[r2SCAN+rVV10] C10H17AuCuN6O (P-1): electron occupation of the 2p subshell per oxygen atom = 5.1, VBM-referenced center of mass of the occupied O 2p partial DOS = -3.68 eV, electron occupation of the 2p subshell per nitrogen atom = 3.4, VBM-referenced center of mass of the occupied N 2p partial DOS = -4.59 eV, electron occupation of the 1s subshell per hydrogen atom = 0.6, VBM-referenced center of mass of the occupied H 1s partial DOS = -5.76 eV
[r2SCAN] CoFe3 (R-3m, #166): electron occupation of the 3d subshell per iron atom = 6.8, band center ε_3d − EF of occupied Fe states = -2.48 eV, electron occupation of the 3d subshell per cobalt atom = 7.7, band center ε_3d − EF of occupied Co states = -2.76 eV
[r2SCAN] hexagonal SmPO4: electron occupation of the 5d subshell per samarium atom = 1.1, VBM-referenced center of mass of the occupied Sm 5d partial DOS = -3.09 eV, electron occupation of the 3p subshell per phosphorus atom = 1.0, VBM-referenced center of mass of the occupied P 3p partial DOS = -4.76 eV, electron occupation of the 2p subshell per oxygen atom = 5.0, VBM-referenced center of mass of the occupied O 2p partial DOS = -2.45 eV
[r2SCAN+rVV10] GdTl2P2S7 (C2/m, #12): electron occupation of the 3p subshell per phosphorus atom = 2.9, electron occupation of the 3p subshell per sulfur atom = 4.5, VBM-referenced center of mass of the occupied S 3p partial DOS = -2.26 eV
[r2SCAN] BaAuGa (P-6m2): electron occupation of the 4p subshell per gallium atom = 2.7, band center ε_4p − EF of occupied Ga states = -1.99 eV
[r2SCAN+rVV10] CH6Cl6N3Sb (P21/c, #14): electron occupation of the 5s subshell per antimony atom = 1.3, VBM-referenced center of mass of the occupied Sb 5s partial DOS = -10.35 eV, electron occupation of the 5p subshell per antimony atom = 1.4, VBM-referenced center of mass of the occupied Sb 5p partial DOS = -4.16 eV, electron occupation of the 2p subshell per carbon atom = 1.8, VBM-referenced center of mass of the occupied C 2p partial DOS = -5.90 eV
[r2SCAN] In2Nb2Ti3 (C2/m, #12): electron occupation of the 5p subshell per indium atom = 2.5, band center ε_5p − EF of occupied In states = -2.52 eV
[r2SCAN+rVV10] KBi4S6 (Cmcm): electron occupation of the 3p subshell per potassium atom = 6.0, band center ε_3p − EF of occupied K states = -14.34 eV, electron occupation of the 6s subshell per bismuth atom = 1.9, band center ε_6s − EF of occupied Bi states = -11.41 eV, electron occupation of the 6p subshell per bismuth atom = 2.3, electron occupation of the 3p subshell per sulfur atom = 4.7
[r2SCAN] Cu4Ni2Zr3 (P-62m, #189): electron occupation of the 4d subshell per zirconium atom = 3.2, band center ε_4d − EF of occupied Zr states = -2.40 eV, electron occupation of the 3d subshell per nickel atom = 8.8, band center ε_3d − EF of occupied Ni states = -2.39 eV, electron occupation of the 3d subshell per copper atom = 9.7, band center ε_3d − EF of occupied Cu states = -3.26 eV
[r2SCAN] ZnAu2Cu (P4/mmm, #123): electron occupation of the 3d subshell per copper atom = 9.8, band center ε_3d − EF of occupied Cu states = -2.68 eV, electron occupation of the 5d subshell per gold atom = 9.8, band center ε_5d − EF of occupied Au states = -5.05 eV, electron occupation of the 3d subshell per zinc atom = 10, band center ε_3d − EF of occupied Zn states = -7.84 eV
[r2SCAN+U] BaErMn2O5 (P4/nmm): electron occupation of the 2p subshell per oxygen atom = 5.1, band center ε_2p − EF of occupied O states = -4.20 eV
[r2SCAN] W2ScCuO8 (P-1, #2): electron occupation of the 2p subshell per oxygen atom = 4.9, VBM-referenced center of mass of the occupied O 2p partial DOS = -5.08 eV
[r2SCAN+U+rVV10] VCrI4 (P-1, #2): electron occupation of the 3d subshell per chromium atom = 4.7, VBM-referenced center of mass of the occupied Cr 3d partial DOS = -2.19 eV, electron occupation of the 3d subshell per vanadium atom = 3.7, VBM-referenced center of mass of the occupied V 3d partial DOS = -1.47 eV, electron occupation of the 5p subshell per iodine atom = 5.4, VBM-referenced center of mass of the occupied I 5p partial DOS = -3.10 eV
[r2SCAN] AgLiF4 (C2/c, #15): electron occupation of the 4d subshell per silver atom = 8.9, VBM-referenced center of mass of the occupied Ag 4d partial DOS = -3.00 eV, electron occupation of the 2p subshell per fluorine atom = 5.6, VBM-referenced center of mass of the occupied F 2p partial DOS = -2.19 eV
[r2SCAN] EuMnRhGe2 (I-4m2): electron occupation of the 5d subshell per europium atom = 1.8, band center ε_5d − EF of occupied Eu states = -3.28 eV, electron occupation of the 4f subshell per europium atom = 6.8, band center ε_4f − EF of occupied Eu states = -0.28 eV, electron occupation of the 3d subshell per manganese atom = 5.6, band center ε_3d − EF of occupied Mn states = -2.91 eV
[r2SCAN] Na3P (P63cm, #185): electron occupation of the 3p subshell per phosphorus atom = 4.8, VBM-referenced center of mass of the occupied P 3p partial DOS = -0.81 eV
[r2SCAN+rVV10] BaTe2 (I4/mcm, #140): electron occupation of the 5p subshell per barium atom = 6.0, VBM-referenced center of mass of the occupied Ba 5p partial DOS = -13.57 eV, electron occupation of the 5s subshell per tellurium atom = 1.9, VBM-referenced center of mass of the occupied Te 5s partial DOS = -10.97 eV, electron occupation of the 5p subshell per tellurium atom = 4.7, VBM-referenced center of mass of the occupied Te 5p partial DOS = -2.50 eV
[r2SCAN] Mg2Pd2Si (C2/c): electron occupation of the 4d subshell per palladium atom = 9.5, band center ε_4d − EF of occupied Pd states = -3.78 eV, electron occupation of the 3p subshell per silicon atom = 3.4, band center ε_3p − EF of occupied Si states = -3.66 eV
[r2SCAN+rVV10] InGeF3 (P21): electron occupation of the 4p subshell per germanium atom = 1.1, VBM-referenced center of mass of the occupied Ge 4p partial DOS = -4.28 eV, electron occupation of the 2p subshell per fluorine atom = 5.6, VBM-referenced center of mass of the occupied F 2p partial DOS = -4.88 eV
[r2SCAN] Au2PtMg (I-4m2, #119): electron occupation of the 5d subshell per platinum atom = 9.3, band center ε_5d − EF of occupied Pt states = -2.70 eV, electron occupation of the 5d subshell per gold atom = 9.8, band center ε_5d − EF of occupied Au states = -4.68 eV
[r2SCAN] Sc20Si12C (P2/m): electron occupation of the 3d subshell per scandium atom = 1.8, band center ε_3d − EF of occupied Sc states = -1.79 eV, electron occupation of the 3p subshell per silicon atom = 3.4, band center ε_3p − EF of occupied Si states = -2.36 eV, electron occupation of the 2p subshell per carbon atom = 3.4, band center ε_2p − EF of occupied C states = -2.45 eV
[r2SCAN+rVV10] BiLa3N (Pm-3m, #221): electron occupation of the 5d subshell per lanthanum atom = 2.0, band center ε_5d − EF of occupied La states = -2.13 eV, electron occupation of the 4f subshell per lanthanum atom = 0.2, band center ε_4f − EF of occupied La states = -1.94 eV, electron occupation of the 6s subshell per bismuth atom = 1.6, band center ε_6s − EF of occupied Bi states = -11.26 eV
[r2SCAN+rVV10] CoY6Sb2 (P-62m, #189): electron occupation of the 5p subshell per antimony atom = 3.8, band center ε_5p − EF of occupied Sb states = -3.11 eV
[r2SCAN] In4Rh5Ti (P4/mmm, #123): electron occupation of the 5p subshell per indium atom = 2.0, band center ε_5p − EF of occupied In states = -4.17 eV
[r2SCAN+U] NiLi2Cs2F6 (C2/m, #12): electron occupation of the 5p subshell per cesium atom = 5.9, VBM-referenced center of mass of the occupied Cs 5p partial DOS = -5.20 eV, electron occupation of the 3d subshell per nickel atom = 8.1, VBM-referenced center of mass of the occupied Ni 3d partial DOS = -1.64 eV, electron occupation of the 2p subshell per fluorine atom = 5.8, VBM-referenced center of mass of the occupied F 2p partial DOS = -1.94 eV
[r2SCAN+rVV10] BaYAuTe3 (Pnma): electron occupation of the 5p subshell per barium atom = 6.0, VBM-referenced center of mass of the occupied Ba 5p partial DOS = -13.82 eV, electron occupation of the 4d subshell per yttrium atom = 1.9, electron occupation of the 5d subshell per gold atom = 9.8, VBM-referenced center of mass of the occupied Au 5d partial DOS = -4.32 eV, electron occupation of the 5s subshell per tellurium atom = 1.8
[r2SCAN] FeNi2S4 (Fd-3m, #227): electron occupation of the 3d subshell per nickel atom = 8.5, band center ε_3d − EF of occupied Ni states = -2.53 eV, electron occupation of the 3d subshell per iron atom = 6.3, band center ε_3d − EF of occupied Fe states = -3.42 eV, electron occupation of the 3p subshell per sulfur atom = 4.7, band center ε_3p − EF of occupied S states = -3.75 eV
[r2SCAN] TiTaMoCo (F-43m): electron occupation of the 3d subshell per titanium atom = 2.8, band center ε_3d − EF of occupied Ti states = -2.01 eV, electron occupation of the 5d subshell per tantalum atom = 4.0, band center ε_5d − EF of occupied Ta states = -2.55 eV, electron occupation of the 4d subshell per molybdenum atom = 5.6, band center ε_4d − EF of occupied Mo states = -2.12 eV
[r2SCAN] AlIr2La2 (Immm, #71): electron occupation of the 5d subshell per lanthanum atom = 2.1, band center ε_5d − EF of occupied La states = -2.63 eV, electron occupation of the 4f subshell per lanthanum atom = 0.2, band center ε_4f − EF of occupied La states = -2.06 eV, electron occupation of the 5d subshell per iridium atom = 8.1, band center ε_5d − EF of occupied Ir states = -2.63 eV
[r2SCAN+rVV10] SnHg2Cs2Br4 (I4/mmm, #139): electron occupation of the 5p subshell per cesium atom = 6.0, band center ε_5p − EF of occupied Cs states = -8.91 eV, electron occupation of the 5d subshell per mercury atom = 10, band center ε_5d − EF of occupied Hg states = -6.81 eV, electron occupation of the 5s subshell per tin atom = 1.9, band center ε_5s − EF of occupied Sn states = -6.46 eV
[r2SCAN+rVV10] C16H15N5O (P-1): electron occupation of the 2p subshell per nitrogen atom = 3.1, VBM-referenced center of mass of the occupied N 2p partial DOS = -5.35 eV
[r2SCAN] Y2CoSn2 (C2/m): electron occupation of the 5p subshell per tin atom = 3.1, band center ε_5p − EF of occupied Sn states = -2.61 eV